Relaxed structures from a DFT study of the aqueous oxidation of the Si-Ge bond of Si(OH)2-Ge on an edge of a ten-atom cage cut from silicon and capped with H, as on a (100) face, with Si elsewhere (a cluster model of SiGe) by HO2⁻; 3 further explicit waters, multistep oxidation

They can include metastable forms and fragments. Learned potentials proposed many of the starting structures.

The reactants' complex (1 Ge, 23 H, 7 O and 9 Si atoms, charge -1, singlet), relaxed in B3LYP-D4 in a continuum of water:
40
pbc="F F F"
O -1.371 1.076 -1.613
Si -1.295 0.143 -0.304
O -2.72 -0.705 -0.08
Si -0.942 1.374 1.681
Si 1.116 2.493 1.529
Si 2.889 0.969 1.314
Si 2.899 -0.434 3.198
Si 0.863 -1.591 3.37
Si -0.884 -0.035 3.557
Si 0.556 -2.891 1.443
Ge 0.5 -1.47 -0.485
Si 2.609 -0.344 -0.609
O -3.43 0.487 -3.107
O -3.539 -0.909 -2.75
O 0.034 0.461 -3.754
O -1.409 -1.819 -4.098
O -1.455 3.734 -1.474
H -2.785 -1.325 -3.265
H -3.141 -0.95 -0.937
H -2.024 2.388 1.873
H 1.344 3.326 2.744
H 1.109 3.416 0.358
H 4.181 1.716 1.251
H 3.12 0.38 4.426
H 4.024 -1.407 3.097
H 0.891 -2.459 4.585
H -0.694 0.764 4.801
H -2.181 -0.758 3.69
H 1.659 -3.89 1.343
H -0.72 -3.653 1.555
H 0.356 -2.382 -1.733
H 2.652 0.521 -1.823
H 3.741 -1.308 -0.714
H -2.651 0.793 -2.532
H 0.964 0.356 -3.506
H -0.439 0.728 -2.908
H -0.981 -2.507 -3.564
H -0.811 -1.03 -4.01
H -0.63 4.006 -1.046
H -1.405 2.737 -1.505

The products' complex (1 Ge, 23 H, 7 O and 9 Si atoms, charge -1, singlet), relaxed in B3LYP-D4 in a continuum of water:
40
pbc="F F F"
O 1.159 2.814 0.075
Si 0.32 1.555 -0.423
O -0.051 1.579 -2.044
Si 1.532 -0.425 0.014
Si 1.167 -1.955 -1.721
Si -1.082 -2.619 -1.76
Si -1.48 -3.794 0.235
Si -1.198 -2.381 2.09
Si 0.947 -1.415 2.06
Si -2.951 -0.826 2.016
Ge -2.707 0.516 0.044
Si -2.617 -0.851 -1.933
O -1.144 1.437 0.336
O -0.825 2.28 3.026
O 1.906 2.818 2.588
O 3.32 3.215 -1.364
O 2.321 1.743 -3.441
H 2.787 2.275 -2.745
H 0.737 1.611 -2.64
H 3 -0.15 0.076
H 1.54 -1.34 -3.027
H 1.984 -3.194 -1.571
H -1.321 -3.535 -2.915
H -2.86 -4.357 0.245
H -0.526 -4.936 0.317
H -1.337 -3.189 3.339
H 1.901 -2.516 2.386
H 1.048 -0.419 3.163
H -2.992 0.038 3.226
H -4.246 -1.556 1.92
H -3.767 1.634 -0.086
H -2.415 -0.042 -3.162
H -3.98 -1.453 -2.004
H 0.137 2.479 3.015
H 2.419 2.009 2.732
H 1.666 2.804 1.606
H 2.498 3.113 -0.783
H 3.37 4.159 -1.577
H 2.741 0.869 -3.415
H -1.004 2.004 2.102

An intermediate (1 Ge, 23 H, 7 O and 9 Si atoms, charge -1, singlet), relaxed in B3LYP-D4 in a continuum of water:
40
pbc="F F F"
O -2.835 -0.062 0.543
Si -1.168 -0.17 0.766
O -0.62 -1.477 1.706
Si 0.43 1.398 -0.047
Si -0.387 2.579 -1.908
Si -0.54 1.263 -3.841
Si 1.597 0.426 -4.332
Si 2.381 -0.904 -2.565
Si 2.483 0.408 -0.625
Si 0.851 -2.622 -2.142
Ge -1.188 -1.599 -1.386
Si -1.994 -0.51 -3.368
O -1.192 0.924 2.205
O -2.294 0.709 3.156
O -1.233 -1.473 4.369
O 1.032 -0.423 5.579
O 0.813 1.676 3.867
H -3.273 0.355 1.307
H -0.55 -2.33 1.253
H 0.8 2.466 0.935
H 0.52 3.735 -2.171
H -1.727 3.152 -1.589
H -1.015 2.102 -4.983
H 2.539 1.557 -4.577
H 1.549 -0.381 -5.586
H 3.745 -1.415 -2.897
H 2.971 -0.43 0.51
H 3.488 1.495 -0.814
H 0.691 -3.467 -3.363
H 1.429 -3.512 -1.091
H -2.161 -2.822 -1.229
H -3.362 0.048 -3.157
H -2.086 -1.41 -4.557
H -1.962 -0.054 3.707
H -0.435 -1.165 4.861
H -0.914 -1.639 3.451
H 0.879 -0.088 6.475
H 1.016 0.379 4.995
H 1.599 1.878 3.337
H 0.122 1.403 3.208
